Calculations on layered hexagonal (held flat) Al0.75Sc0.25N with Si on 6.25% of the cation sites and compensating vacancies on 2.08% of the cation sites (clamped to the wurtzite phase's (0001) plane at +3% biaxial strain, one quasi-random Al32Sc12Si3N48 cell) with HSE06 on r2SCAN+rVV10 geometries (remark: not checked against measurements) yield an energy difference from the wurtzite film, E − E_film(wurtzite) of 121.0 meV per formula unit.
With GGA-PBEsol, we obtain for layered hexagonal (held flat) AlN with Zn on 8.33% of the cation sites and Hf on 8.33% of the cation sites (clamped to the wurtzite phase's (0001) plane at +1% biaxial strain, one quasi-random Al40Zn4Hf4N48 cell) (remark: not checked against measurements) an energy difference from the wurtzite film, E − E_film(wurtzite) of 257.4 meV per formula unit.
With GGA-PBEsol, we obtain for AlN:Hf with compensating cation vacancies, layered hexagonal with the layers fixed flat, cation-site fractions 6.25% Hf and 2.08% vacant (clamped to the wurtzite phase's (0001) plane at +2% biaxial strain, one quasi-random Al44Hf3N48 cell) (remark: not checked against measurements) an energy difference from the wurtzite film, E − E_film(wurtzite) of 190.9 meV per formula unit.
With LDA, we obtain for layered hexagonal AlN doped with 8.33 cat% Y, held flat (clamped to the wurtzite phase's (0001) plane at +1% biaxial strain, one quasi-random Al44Y4N48 cell) (remark: not checked against measurements) an energy difference from the wurtzite film, E − E_film(wurtzite) of 302.1 meV per formula unit.
Calculations on calcium and zirconium co-doped AlN, hexagonal BN-like polymorph with planarity enforced, 8.33% and 8.33% of cation sites respectively (clamped to the wurtzite phase's (0001) plane at -1% biaxial strain, one quasi-random Al40Ca4Zr4N48 cell) with r2SCAN+rVV10 (remark: not checked against measurements) yield an energy difference from the wurtzite film, E − E_film(wurtzite) of 432.9 meV per formula unit.
With GGA-PBEsol, we obtain for zinc and titanium co-doped AlN, hexagonal BN-like polymorph with planarity enforced, 16.7% and 16.7% of cation sites respectively (clamped to the wurtzite phase's (0001) plane at +1% biaxial strain, one quasi-random Al32Zn8Ti8N48 cell) (remark: not checked against measurements) an energy difference from the wurtzite film, E − E_film(wurtzite) of 228.3 meV per formula unit.
With r2SCAN+rVV10, we obtain for magnesium and hafnium co-doped GaN, hexagonal BN-like polymorph with planarity enforced, 8.33% and 8.33% of cation sites respectively (clamped to the wurtzite phase's (0001) plane at +2% biaxial strain, one quasi-random Ga40Mg4Hf4N48 cell) (remark: not checked against measurements) an energy difference from the wurtzite film, E − E_film(wurtzite) of 342.4 meV per formula unit.
With HSE06 on r2SCAN+rVV10 geometries, we obtain for layered hexagonal GaN doped with 16.7 cat% In, held flat (clamped to the wurtzite phase's (0001) plane at -3% biaxial strain, one quasi-random Ga40In8N48 cell) (remark: not checked against measurements) an energy difference from the wurtzite film, E − E_film(wurtzite) of 640.8 meV per formula unit.
Calculations on AlN:Si with compensating cation vacancies, layered hexagonal with the layers fixed flat, cation-site fractions 6.25% Si and 2.08% vacant (clamped to the wurtzite phase's (0001) plane at 0% biaxial strain, one quasi-random Al44Si3N48 cell) with GGA-PBEsol (remark: not checked against measurements) yield an energy difference from the wurtzite film, E − E_film(wurtzite) of 370.3 meV per formula unit.
Calculations on layered hexagonal AlN doped with 33.3 cat% Y, held flat (clamped to the wurtzite phase's (0001) plane at +1% biaxial strain, one quasi-random Al32Y16N48 cell) with r²SCAN (remark: not checked against measurements) yield an energy difference from the wurtzite film, E − E_film(wurtzite) of 286.2 meV per formula unit.
Calculations on zinc and silicon co-doped GaN, hexagonal BN-like polymorph with planarity enforced, 8.33% and 8.33% of cation sites respectively (clamped to the wurtzite phase's (0001) plane at 0% biaxial strain, one quasi-random Ga40Zn4Si4N48 cell) with HSE06 on r2SCAN+rVV10 geometries (remark: not checked against measurements) yield an energy difference from the wurtzite film, E − E_film(wurtzite) of 558.0 meV per formula unit.
Calculations on layered hexagonal ZnO doped with 25 cat% Ca, held flat (clamped to the wurtzite phase's (0001) plane at +2% biaxial strain, one quasi-random Zn36Ca12O48 cell) with r²SCAN (remark: not checked against measurements) yield an energy difference from the wurtzite film, E − E_film(wurtzite) of 98.3 meV per formula unit.
Calculations on layered hexagonal (held flat) ZnO with Cd on 25% of the cation sites (clamped to the wurtzite phase's (0001) plane at +3% biaxial strain, one quasi-random Zn36Cd12O48 cell) with r2SCAN+rVV10 (remark: not checked against measurements) yield an energy difference from the wurtzite film, E − E_film(wurtzite) of 97.9 meV per formula unit.
Calculations on calcium and silicon co-doped AlN, hexagonal BN-like polymorph with planarity enforced, 16.7% and 16.7% of cation sites respectively (clamped to the wurtzite phase's (0001) plane at -2% biaxial strain, one quasi-random Al32Ca8Si8N48 cell) with GGA-PBEsol (remark: not checked against measurements) yield an energy difference from the wurtzite film, E − E_film(wurtzite) of 538.2 meV per formula unit.
With LDA, we obtain for zinc and silicon co-doped AlN, hexagonal BN-like polymorph with planarity enforced, 16.7% and 16.7% of cation sites respectively (clamped to the wurtzite phase's (0001) plane at -2% biaxial strain, one quasi-random Al32Zn8Si8N48 cell) (remark: not checked against measurements) an energy difference from the wurtzite film, E − E_film(wurtzite) of 620.7 meV per formula unit.